Q: What does GGA-PBE give for CuAgAl2S2Se2 [P1, no. 1]?
A: The mean interatomic distance between silver and its 4 nearest neighbouring atoms is 2.589 angstrom.

Q: What does GGA-PBEsol give for Ca3AgAu2PSb2 [Pm, no. 6]?
A: The mean interatomic distance between silver and its 4 nearest neighbouring atoms is 2.806 angstrom and the mean interatomic distance between gold and its 4 nearest neighbouring atoms is 2.804 angstrom.